## InScSe3, sheet
DFT (LDA) results
calculated energy gap: 1.21 eV